Simulation summary

H-terminated Ge(110) with one H per top-layer Ge atom, etch step (*Ge)(*GeH)GeH2 + H(g) → (*GeH)GeH3 + *Ge• (H• breaking the Ge-Ge back bond; once the site has reacted with 1 H2), 1.36 nm² supercell | r²SCAN+rVV10 | length of the newly formed Ge-H bond in the product: 1.52 Å